First-principles data

[GGA-PBEsol] CrTi3HfN4 [Cm]: atomic volume = 10 Å³ per atom